Compound, Space group, Case, Functional, Remark, Result
α-Ga2O3, R-3c, "interstitial Ni, charge +2, 2 unpaired electrons", r2SCAN + T-matrix, not checked against measurements; the defect's scattering is probably a little low; a charged defect's resonance can depend on the cell's size; leaves out scattering by the defect's spin or reorientation, "lowest resonant phonon-scattering frequency (sharp or broad, from the scattering phase shifts) 4.0 THz"
Al(111) (clean surface), -, "ordered monolayer of the sulfonic acid C12H26O3S (R-SO3H → RSO3* + ½ H2, R = dodecyl), 1-molecule cell, 3.63 molecules/nm²", BEEF-vdW on rev-vdW-DF2 geometries, not checked against measurements; a thicker slab binds a little more weakly, "reaction energy per molecule (from the uncoated surface and the gas, negative if favourable) -2.85 eV"
TiAl₃, I4/mmm, "isolated 1.83 nm thick (101) slab, D022, 21 layers thick, both faces Al-terminated, termination plane 0.87 Å over the next Al layer, T = 300 K, conduction along [010]", PBEsol on rescaled r2SCAN geometries, not checked against measurements, ballistic conductance per width 10.0 G₀/nm; ballistic conductance per cross-sectional area 0.424 ×10¹⁵ S/m²; ratio to the bulk's ballistic conductance per area 0.772; ratio to the bulk's conductivity (at the same constant relaxation time) 0.634
aqueous deprotonation with ligand loss [Cd(C₆H₅O₂)(H₂O)₄]⁺ → [Cd(C₆H₄O₂)(H₂O)₃] + H₂O + H⁺, -, "ligand, in any protonation state: catecholate", ωB97M-V/SMD//B3LYP-D4 with no outer waters and a literature proton hydration energy, this method missed its lab check; the method's mean absolute error on like measurements is 4.1 log units, pKa at 25 °C 7.5; standard Gibbs energy of reaction at 25 °C 42.9 kJ/mol
added oxygen atom in amorphous Ni₆₀Nb₄₀, -, "in one cell, at the highest saddle of the easiest endless path, with nearby atoms Nb 1.96, Ni 1.97, Nb 2.01, Ni 2.09, Nb 2.19 Å away, without zero-point energy", RPBE on rescaled r2SCAN geometries, not checked against measurements; for H in metallic glasses such barriers are mostly above the measured ones; a learned potential made the glass, "activation energy of permeation (per atom, from triplet O2 gas) -1.28 eV; activation energy of diffusion 1.71 eV"
lone H ad-atom on W(100), -, -, DFT (PBEsol), not checked against measurements, adsorption energy from the free atom (negative if bound) -3.314 eV
gas-phase proton-transfer reaction BBr₃ + (CH₃)₂NNH₂ → BBr₂NHN(CH₃)₂ + HBr, -, -, r2SCAN-D4//ωB97X-D3(BJ), -, reaction enthalpy at 298 K -69.5 kJ/mol
cleavage of CH₃CH(CH₃)OH* into CH₃C(CH₃)OH* and H* on the (0001) face of ruthenium predosed with 1.9 chd per square nanometre, -, "1.59 nm² cell, chd: 1,3-cyclohexadiene", harmonic transition-state theory on RPBE//rev-vdW-DF2, "any barrier to entering the layer is left out; may be too fast, as any rise to the separated fragments isn't counted", "log10 of the reaction probability per collision from the gas (300 °C, if the layer doesn't block it) -16.1"